DFT results

[r2SCAN meta-GGA] Rh2Pd6Zn6Te (space group P4mm): K0 = 146 GPa
[r2SCAN+rVV10] AlPr₂LaN₄ (space group Ima2, orthorhombic): K0 = 112 GPa
[r2SCAN meta-GGA] LiSr2Mg2ScN4 (space group P21/m): K0 = 93 GPa
[r2SCAN meta-GGA] AlCu₃Lu₃Si₂ (space group Cmc2₁, orthorhombic): K0 = 101 GPa
[r2SCAN meta-GGA] spinel CdY₂S₄ (space group Fd3̄m, cubic): K0 = 68 GPa
[r2SCAN meta-GGA] ilmenite NaSbO3 (space group R-3): K0 = 85 GPa
[r2SCAN+rVV10] La2IrSi3 (space group Fmmm): K0 = 106 GPa
[r2SCAN meta-GGA] Mn₂TcV₃ (space group Cmmm, orthorhombic): K0 = 125 GPa